1. bcc Mo(111) with a single F adatom per supercell, in-plane cell area 155 Å²: LAK + Boltzmann transport (remark: the same calculation in r2SCAN missed its lab check) diffuse scattering fraction 1 - p (0 for specular scattering) 0.946, resistivity increase due to surface scattering times film thickness, per surface, for thick films 11.25 μΩ cm nm, diffuse scattering cross section per defect -0.3 Å², added resistivity × thickness versus the clean surface, scaled to one defect per nm² -0.04 μΩ cm nm
2. (110)-oriented CsCl-type NiAl surface with extra NiAl lattice sites filled at random to a coverage of 0.75 monolayer, 2 structures sampled and averaged, surface repeat unit of 93 Å²: LAK + Boltzmann transport (remark: the same calculation in r2SCAN missed its lab check on pure metals) diffuse scattering fraction 1 - p (0 for specular scattering) 0.754, (ρ_film − ρ0)·t/2 for a thick film with two identical surfaces, averaged over current directions 10.49 μΩ cm nm, (ρ − ρ_bulk)·d per surface of a thick film, current parallel to [001] 7.86 μΩ cm nm, (ρ − ρ_bulk)·d per surface of a thick film, current parallel to [11̄0] 13.12 μΩ cm nm
3. hexagonal close-packed Ru(112̄0) with one Si adsorbate per cell, in-plane cell area 80 Å²: PBEsol + Boltzmann transport (remark: the same calculation in r2SCAN missed its lab check) diffuse scattering fraction 1 - p (0 for specular scattering) 0.740, (ρ_film − ρ0)·t/2 for a thick film with two identical surfaces, averaged over current directions 5.73 μΩ cm nm, (ρ − ρ_bulk)·d per surface of a thick film, current parallel to [0001] 2.92 μΩ cm nm, (ρ − ρ_bulk)·d per surface of a thick film, current parallel to [11̄00] 8.54 μΩ cm nm, diffuse scattering cross section per defect 9.9 Å², added resistivity × thickness versus the clean surface, scaled to one defect per nm² 0.76 μΩ cm nm
4. fcc Rh(100) surface with an added Rh layer whose lattice sites are randomly filled to a coverage of 0.5 ML, 2 structures sampled and averaged, surface repeat unit of 116 Å²: r2SCAN + Boltzmann transport (remark: this method missed its lab check) diffuse scattering fraction 1 - p (0 for specular scattering) 0.871, resistivity increase due to surface scattering times film thickness, per surface, for thick films 5.80 μΩ cm nm
5. fcc Ir(111) surface with an added Ir layer whose lattice sites are randomly filled to a coverage of 0.75 ML, 2 structures sampled and averaged, surface repeat unit of 102 Å²: r2SCAN + Boltzmann transport (remark: this method missed its lab check) diffuse scattering fraction 1 - p (0 for specular scattering) 0.838, resistivity increase due to surface scattering times film thickness, per surface, for thick films 4.91 μΩ cm nm
6. (100)-oriented bcc W surface annealed after dosing with 8.1 N atoms per nm² at random positions, 2 structures sampled and averaged, surface repeat unit of 161 Å²: PBEsol + Boltzmann transport (remark: the same calculation in r2SCAN missed its lab check; the bare face reconstructs in this cell) diffuse scattering fraction 1 - p (0 for specular scattering) 0.815, resistivity increase due to surface scattering times film thickness, per surface, for thick films 14.11 μΩ cm nm